Calculated properties

crystal	case	functional	result
the gas-phase reaction InCp + HF → InF + CpH	-	PBE0-D3(BJ)	magnitude of the imaginary frequency at the transition state 848 cm⁻¹; dTS(F-H), breaking bond 1.176 angstrom; dTS(In-C), breaking bond 3.414 angstrom; transition-state C-H bond length (bond being formed) 1.386 angstrom; transition-state In-F bond length (bond being formed) 2.217 angstrom
gas-phase reaction Al(tBu)3 + NH3 → Al(tBu)2(NH2) + isobutane	-	PBE0-D3(BJ)	magnitude of the imaginary frequency at the transition state 1413 cm⁻¹; dTS(N-H), breaking bond 1.320 angstrom; dTS(Al-C), breaking bond 2.276 angstrom; transition-state C-H bond length (bond being formed) 1.440 angstrom; transition-state Al-N bond length (bond being formed) 1.922 angstrom
gas-phase reaction SeHEt → SeH2 + C2H4	-	PBE0-D3(BJ)	magnitude of the imaginary frequency at the transition state 927 cm⁻¹; dTS(C-H), breaking bond 1.296 angstrom; dTS(Se-C), breaking bond 2.720 angstrom; transition-state Se-H bond length (bond being formed) 1.805 angstrom
gas-phase reaction LaCp3 + HF → LaCp2F + CpH	-	PBE0-D3(BJ)	magnitude of the imaginary frequency at the transition state 948 cm⁻¹; dTS(F-H), breaking bond 1.224 angstrom; dTS(La-C), breaking bond 3.062 angstrom; transition-state C-H bond length (bond being formed) 1.350 angstrom; transition-state La-F bond length (bond being formed) 2.386 angstrom
gas-phase reaction Lu(NEtMe)3 → LuH(NEtMe)2 + MeN=CHMe	-	PBE0-D3(BJ)	magnitude of the imaginary frequency at the transition state 306 cm⁻¹; dTS(C-H), breaking bond 2.048 angstrom; dTS(Lu-N), breaking bond 2.304 angstrom; transition-state Lu-H bond length (bond being formed) 2.038 angstrom
the gas-phase reaction Sc(NMe2)3 → ScH(NMe2)2 + MeN=CH2	-	PBE0-D3(BJ)	magnitude of the imaginary frequency at the transition state 234 cm⁻¹; dTS(C-H), breaking bond 2.143 angstrom; dTS(Sc-N), breaking bond 2.239 angstrom; transition-state Sc-H bond length (bond being formed) 1.931 angstrom
gas-phase reaction Ga(NMe2) → GaH + MeN=CH2	-	PBE0-D3(BJ)	magnitude of the imaginary frequency at the transition state 116 cm⁻¹; dTS(C-H), breaking bond 2.376 angstrom; dTS(Ga-N), breaking bond 2.322 angstrom; transition-state Ga-H bond length (bond being formed) 1.695 angstrom
gas-phase reaction BH2(OiPr) → BH2(OH) + propene	-	PBE0-D3(BJ)	magnitude of the imaginary frequency at the transition state 1408 cm⁻¹; dTS(C-H), breaking bond 1.285 angstrom; dTS(O-C), breaking bond 2.139 angstrom; transition-state O-H bond length (bond being formed) 1.373 angstrom
gas-phase reaction AlCl2(NEt2) → AlHCl2 + EtN=CHMe	-	PBE0-D3(BJ)	magnitude of the imaginary frequency at the transition state 548 cm⁻¹; dTS(C-H), breaking bond 1.758 angstrom; dTS(Al-N), breaking bond 1.914 angstrom; transition-state Al-H bond length (bond being formed) 1.681 angstrom
gas-phase reaction In(dmap)3 + H2O → In(OH)(dmap)2 + Hdmap	dmap: 1-dimethylamino-2-propoxo	PBE0-D3(BJ)	magnitude of the imaginary frequency at the transition state 682 cm⁻¹; dTS(O-H), breaking bond 1.203 angstrom; dTS(In-O), breaking bond 2.374 angstrom; transition-state O-H bond length (bond being formed) 1.216 angstrom; transition-state In-O bond length (bond being formed) 2.245 angstrom
gas-phase reaction Ge(tBu)Cl3 → GeHCl3 + Me2C=CH2	-	PBE0-D3(BJ)	magnitude of the imaginary frequency at the transition state 791 cm⁻¹; dTS(C-H), breaking bond 1.790 angstrom; dTS(Ge-C), breaking bond 2.134 angstrom; transition-state Ge-H bond length (bond being formed) 1.647 angstrom
gas-phase reaction Hf(NEtMe)(OMe)3 → Hf(NHMe)(OMe)3 + C2H4	-	PBE0-D3(BJ)	magnitude of the imaginary frequency at the transition state 914 cm⁻¹; dTS(C-H), breaking bond 1.728 angstrom; dTS(N-C), breaking bond 1.547 angstrom; transition-state N-H bond length (bond being formed) 1.142 angstrom